Q: What does revTPSS give for Ge2As2Te5 [P3m1] (remark: doubtful: it includes the strain energy of another functional's geometry)?
A: The energy relative to the P-3m1 order with 29% unlike pairs is 11.91 meV/atom.

Q: What does PET-MAD-S 1.6 (machine-learned potential) give for Hg2Sb2Te5 [P3m1] (P3m1 chemical order, 43% hetero-pairs)?
A: The energy relative to the P-3m1 order with 29% unlike pairs is 19.47 meV/atom.

Q: What does LDA give for Ge2Sc2Te5 [P3m1] (remark: doubtful: it includes the strain energy of another functional's geometry)?
A: The energy relative to the P-3m1 order with 29% unlike pairs is -8.377 meV/atom.

Task: estimate the vdW-DF-C09 result for Ge2V2Te5 [P-3m1] (P-3m1 chemical order, 0% hetero-pairs) (remark: doubtful: it includes the strain energy of another functional's geometry).
Answer: energy relative to the P-3m1 order with 29% unlike pairs 35.89 meV/atom